DFT results

Task: estimate the PBEsol result for a neutral N vacancy defect (site 3 of 5) in Ga3Al2N5 in Cm, monoclinic (cell size N_atoms = 30) (remark: doubtful: the moment doesn't fit the electron count, so bands are partly filled on this k-mesh).
Answer: net spin magnetization integrated over the cell 0.850 μB and maximum local spin moment 0.031 μB

Task: estimate the LDA result for S at the N position (site 3 of 8) in GeSi5N8 in Pm, monoclinic (1 out of 16).
Answer: net spin magnetization integrated over the cell 1 μB and maximum local spin moment 0.083 μB

Task: estimate the PBE+D3(BJ) result for a neutral N vacancy defect in wurtzite GaN (cell size N_atoms = 36) (remark: doubtful).
Answer: net spin magnetization integrated over the cell 0.389 μB and maximum local spin moment 0.050 μB

Task: estimate the r2SCAN result for a neutral Zn vacancy (next to 4 S) in Mg3Zn3S5Se in P3m1 (36-atom cell) (remark: doubtful: the moment doesn't fit the electron count, so bands are partly filled on this k-mesh).
Answer: net spin magnetization integrated over the cell 1.847 μB and maximum local spin moment 0.266 μB

Q: What does PBEsol give for S at the Cl position in Rb2ClI in P4/mmm, tetragonal (1 out of 8)?
A: The net spin magnetization integrated over the cell is 1 μB.

Task: estimate the PBE result for In at the Zn position in BaZnSbF in P4/nmm, tetragonal (1 out of 8) (remark: doubtful).
Answer: net spin magnetization integrated over the cell 0.495 μB and maximum local spin moment 0.068 μB

Q: What does PBEsol+D3(BJ) give for a neutral Zn-on-Sn antisite defect in ZnSnS3 in R3c, rhombohedral (cell size N_atoms = 30) (remark: doubtful: the moment doesn't fit the electron count, so bands are partly filled on this k-mesh)?
A: The net spin magnetization integrated over the cell is 1.457 μB and the maximum local spin moment is 0.108 μB.

Task: estimate the AM05 result for Au at the Zn position in MgZnTe2 in P-4m2, tetragonal (1 out of 8) (remark: doubtful).
Answer: net spin magnetization integrated over the cell 0.000 μB and maximum local spin moment 0.000 μB

Q: What does r2SCAN+D3(BJ)-ATM give for a neutral Li interstitial in HfVO4 in P21, monoclinic (cell size N_atoms = 24)?
A: The net spin magnetization integrated over the cell is 5 μB and the maximum local spin moment is 1.148 μB.

Q: What does PBEsol give for Cu at the Mg position in MgCdO2 in P-4m2, tetragonal (1 out of 8)?
A: The net spin magnetization integrated over the cell is 1 μB and the maximum local spin moment is 0.577 μB.

Task: estimate the PBE result for a neutral Si vacancy defect (site 2 of 2) in HfZrSi2O8 in I-4m2, tetragonal (cell size N_atoms = 36).
Answer: net spin magnetization integrated over the cell 3.998 μB and maximum local spin moment 0.695 μB

Q: What does LDA give for In substituting for Si (site 2 of 3) in wollastonite (CaSiO3) in P-1 (1 in 6)?
A: The net spin magnetization integrated over the cell is 1 μB and the maximum local spin moment is 0.150 μB.

Task: estimate the LAK result for vanadium at the W position (site 2 of 4) in W2S3Se in P3m1, trigonal (x_V = 25%).
Answer: net spin magnetization integrated over the cell 0.935 μB and maximum local spin moment 0.982 μB

Q: What does PBE give for S substituting for N (next to 2 In and 4 Sc) in ScInN2 in P4/mmm (1 in 16) (remark: doubtful: the moment doesn't fit the electron count, so bands are partly filled on this k-mesh)?
A: The net spin magnetization integrated over the cell is 0.532 μB and the maximum local spin moment is 0.027 μB.

Task: estimate the PBE result for B at the Si position (site 1 of 4) in GeSi2N4 in Pm, monoclinic (1 out of 8) (remark: doubtful: the moment doesn't fit the electron count, so bands are partly filled on this k-mesh).
Answer: net spin magnetization integrated over the cell 0.750 μB and maximum local spin moment 0.169 μB

Q: What does PBEsol give for N at the O position (site 5 of 5) in SiO2 in C2, monoclinic (1 out of 24)?
A: The net spin magnetization integrated over the cell is 1 μB and the maximum local spin moment is 0.534 μB.

Task: estimate the PBE result for Si at the B position in NaMgBO3 in C2/c, monoclinic (1 out of 6).
Answer: net spin magnetization integrated over the cell 1.001 μB and maximum local spin moment 0.216 μB

Q: What does PBEsol give for a neutral Sn vacancy defect (site 1 of 2) in HfSn3O8 in C222, orthorhombic (cell size N_atoms = 36)?
A: The net spin magnetization integrated over the cell is 4 μB and the maximum local spin moment is 0.546 μB.

Q: What does PBEsol give for a neutral Hf vacancy in HfZrO4 in P-4m2 (24-atom cell)?
A: The net spin magnetization integrated over the cell is 4 μB and the maximum local spin moment is 0.411 μB.

Task: estimate the PBEsol result for a neutral Hg vacancy defect in CdHgSe2 in P3m1, trigonal (cell size N_atoms = 36).
Answer: net spin magnetization integrated over the cell 0.038 μB and maximum local spin moment 0.002 μB

Q: What does PBE+D3(BJ) give for Si at the Al position (site 2 of 2) in Ga6Al2TeSe7 in P3m1, trigonal (x_Si = 16.7%) (remark: doubtful)?
A: The net spin magnetization integrated over the cell is 0.490 μB and the maximum local spin moment is 0.068 μB.

Task: estimate the HSE06 result for P at the Se position (next to 3 Hf) in HfTiS2Se2 in P3m1, trigonal (1 out of 8) (remark: doubtful).
Answer: net spin magnetization integrated over the cell 0.001 μB and maximum local spin moment 0.000 μB

Q: What does LDA give for a neutral O vacancy defect (next to 2 Ta) in K2TaNbO6 in P4/mmm, tetragonal (cell size N_atoms = 30) (remark: doubtful)?
A: The net spin magnetization integrated over the cell is 0.269 μB and the maximum local spin moment is 0.028 μB.

Q: What does PBEsol give for a neutral Si vacancy (site 2 of 2) in GeSi3O8 in P2/m (48-atom cell) (remark: doubtful: the moment doesn't fit the electron count, so bands are partly filled on this k-mesh)?
A: The net spin magnetization integrated over the cell is 3.031 μB and the maximum local spin moment is 0.317 μB.